Task: estimate the r²SCAN result for monoclinic Ag3CuO8Pd3 in C2/m.
Answer: shortest Cu–O bond length 1.92 angstrom, shortest Pd–O bond length 2.01 angstrom and shortest Ag–O bond length 2.07 angstrom